Simulation summary

Within r2SCAN meta-GGA, the point defect I<sub>i</sub> in Rh [Fm-3m, cubic] (another low site, I takes a site of Rh and pushes that atom out, I next to 9 Rh, host Rh displaced off the lattice sites, 0.56 Å from the nearest ideal Rh site) (remark: not checked against measurements; the small cell strains the interstitial, raising its energy) is found to have a relative energy E<sub>rel</sub> with respect to the site most favoured by r2SCAN (I with 6 neighbouring Rh, no zero-point correction) of 0.02 eV.